DFT results

| crystal | system | method | remark | result |
|---|---|---|---|---|
| model of the nitrided Si(001)–SiO$_{2}$ interface | Si dangling bond (backed by three Si) with added OH (charge 0; 0.1 Å into the Si from the interface; nearest its centre are O at 0.4 Å, H at 1.1 Å and Si at 1.3 Å) in a stack | PBEsol on HSE06 geometries | atoms' shifts narrowly missed their lab check; one small model of the interface | initial-state Si 2p binding energy shift due to the defect, for a single atom 3.4 Å from the defect centre 0.15 eV; initial-state N 1s binding energy shift due to the defect, for a single atom 3.6 Å from the defect centre 0.00 eV; initial-state O 1s binding energy shift due to the defect, for a single atom 3.6 Å from the defect centre -0.01 eV; defect-induced initial-state O 1s binding-energy shift for one atom 3.8 Å from the defect center (lower-valued of 2 site types at that distance) -0.06 eV; initial-state O 1s core-electron binding energy shift (ΔCEBE) induced by the defect on one atom lying 3.8 Å from its centre, the higher in value of 2 classes at that radius 0.07 eV; defect-induced Si 2p BE shift without final-state effects (mean of 2 atoms 4.0 Å from the defect center) 0.00 eV |
| HfO$_{2}$/Si(001) stack | O vacancy with added 2 H (charge +2; 1.4 Å into the amorphous HfO2 from the interface; nearest its centre are Hf at 1.8 Å, O at 2.0 Å and Si at 2.1 Å) in a stack | PBEsol on HSE06 geometries | atoms' shifts narrowly missed their lab check; one small model of the interface; the passivant doesn't stay bonded at the defect | initial-state Si 2p binding energy shift due to the defect, for a single atom 4.3 Å from the defect centre 0.11 eV; initial-state Hf 4f binding energy shift due to the defect, for a single atom 4.7 Å from the defect centre 0.13 eV; defect-induced O 1s BE shift without final-state effects (mean of 2 atoms 4.8 Å from the defect center) 0.50 eV; initial-state O 1s binding energy shift due to the defect, for a single atom 5.1 Å from the defect centre 0.43 eV; initial-state Hf 4f binding energy shift due to the defect, for a single atom 5.2 Å from the defect centre 0.44 eV |